| Compound | Space group | Case | Method | Isomer shift at Sb nuclei (InSb standard) [mm/s] | Sb Mössbauer quadrupole coupling constant e²qQ [mm/s] | V_zz(Sb) [×10²¹ V/m²] | Sb quadrupolar asymmetry parameter η_Q |
|---|---|---|---|---|---|---|---|
| CoPt5Sb | P4/mmm | 121Sb Mössbauer spectroscopy | r2SCAN meta-GGA | 2.40 | 1.42 | -3.24 | 0.09 |
| K3AlSb2 | Ibam | 121Sb Mössbauer spectroscopy | r2SCAN+rVV10 | 0.94 | 7.45 | -17.0 | 0.26 |
| Y6Ge2SbTe3 | C2/m | 121Sb Mössbauer spectrum | r2SCAN+rVV10 | 1.61 | -0.73 | 1.67 | 0.56 |
| Ni8Sb | I4/mmm | 121Sb Mössbauer spectroscopy | r2SCAN meta-GGA | 3.26 | 0.29 | -0.66 | 0.00 |
| AlSbTe3 | P21/m | 121Sb Mössbauer spectroscopy | r2SCAN+rVV10 | -6.36 | -2.17 | 4.95 | 0.23 |
| La5PtSb2 | Pbam | 121Sb Mössbauer spectroscopy | r2SCAN+rVV10 | 1.47 | 1.61 | -3.66 | 0.32 |
| Pu4Sb2AsN2 | C2/m | 121Sb Mössbauer spectroscopy | r2SCAN meta-GGA | 0.46 | 3.16 | -7.21 | 0.37 |
| Sr2Au3Sb | Fmmm | 121Sb Mössbauer spectroscopy | r2SCAN meta-GGA | 0.53 | 7.65 | -17.5 | 0.03 |